r2SCAN run on monoclinic Mg2ZnN2 in C2/m finished: average vibrational frequency of the magnesium atoms = 321 cm-1, average vibrational frequency of the zinc atoms = 175 cm-1, average vibrational frequency of the nitrogen atoms = 491 cm-1
r2SCAN run on beta1-K2ThF6 finished: average vibrational frequency of the potassium atoms = 136 cm-1, average vibrational frequency of the thorium atoms = 131 cm-1, average vibrational frequency of the fluorine atoms = 258 cm-1
r2SCAN run on AgZn2GaSe4 in Pm finished: average vibrational frequency of the silver atoms = 83 cm-1, average vibrational frequency of the zinc atoms = 138 cm-1, average vibrational frequency of the gallium atoms = 165 cm-1, average vibrational frequency of the selenium atoms = 154 cm-1
r2SCAN run on rhombohedral Ta2Ru3Sn2 in R3m finished: average vibrational frequency of the tantalum atoms = 134 cm-1, average vibrational frequency of the ruthenium atoms = 194 cm-1, average vibrational frequency of the tin atoms = 163 cm-1
r2SCAN+U run on monoclinic SrV6O11 in Cc finished: average vibrational frequency of the strontium atoms = 109 cm-1, average vibrational frequency of the vanadium atoms = 288 cm-1, average vibrational frequency of the oxygen atoms = 432 cm-1
r2SCAN run on monoclinic Hf2ZrNi4As4 in Pm finished: average vibrational frequency of the hafnium atoms = 121 cm-1, average vibrational frequency of the zirconium atoms = 183 cm-1, average vibrational frequency of the nickel atoms = 171 cm-1, average vibrational frequency of the arsenic atoms = 195 cm-1
r2SCAN run on orthorhombic GdScS3 in Pnma finished: average vibrational frequency of the gadolinium atoms = 94 cm-1, average vibrational frequency of the scandium atoms = 220 cm-1, average vibrational frequency of the sulfur atoms = 231 cm-1
r2SCAN run on tetragonal PtVO4 in I4_1md finished: average vibrational frequency of the platinum atoms = 208 cm-1, average vibrational frequency of the vanadium atoms = 292 cm-1, average vibrational frequency of the oxygen atoms = 499 cm-1